Task: estimate the r2SCAN+rVV10 result for tetragonal Sn₄GeS₅ in I4 (remark: doubtful: it includes the strain energy of another functional's geometry).
Answer: heat of formation -0.43 eV/atom

Q: What does optB86b-vdW give for trigonal Ta₂ZrSi₃C₆ in P3m1?
A: The heat of formation is 0.00 eV/atom.